Q: What does rev-vdW-DF2 give for GeH4 adsorbed on the clean Ti(0001) surface (coverage 0.84 per nm², reacted: split into GeH (on Ti) and 3 × H (on Ti), 3 Ge-H bonds opened) (remark: the program warned about an electronic state)?
A: The shortest Ge-Ti bond length between adsorbate and surface is 2.54 Å.